Computed values

In4AlGaN6 (Pm), -1% uniaxial strain along [100] | r2SCAN meta-GGA | lowest optical phonon at the zone centre (negative if imaginary) 79.80 cm⁻¹
Ni2AuPb (Fm-3m) | BEEF-vdW | lowest optical phonon at the zone centre (negative if imaginary) 102.9 cm⁻¹
orthorhombic WAlS4 (Cmmm, no. 65) | r2SCAN meta-GGA | lowest optical phonon at the zone centre (negative if imaginary) -157.2 cm⁻¹
SrCa3Ge2O8 (Pm) | r2SCAN meta-GGA | lowest optical phonon at the zone centre (negative if imaginary) -71.71 cm⁻¹
trigonal MgSnSeO6 (P312, no. 149) | SevenNet-l3i5 (machine-learned potential) | lowest optical phonon at the zone centre (negative if imaginary) 111.6 cm⁻¹
CaIrGe2 (R-3m) | r2SCAN meta-GGA | lowest optical phonon at the zone centre (negative if imaginary) 58.13 cm⁻¹
L12 Pt3Sn, under biaxial strain of -1% in the (001) plane | PET-OMat-S (machine-learned potential) | lowest optical phonon at the zone centre (negative if imaginary) 79.08 cm⁻¹
monoclinic V4Mo2N3 (C2, no. 5) | GGA-PBEsol | lowest optical phonon at the zone centre (negative if imaginary) 154.8 cm⁻¹